Simulation summary

wurtzite GaN [P63mc], Be on Ga's site, charge 0, spin 1/2, about C3v symmetry, nucleus: Ga with 4 N at 1.94 to 1.95 Å, 4.37 Å from the atom with the most spin, mean of 6 alike / DD-PBE0 on HSE06 geometries (remark: the isotropic part lacks core polarization) / isotropic ⁶⁹Ga hyperfine coupling a -6.44 MHz / axial ⁶⁹Ga hyperfine coupling b (A∥ = a + 2b) 0.85 MHz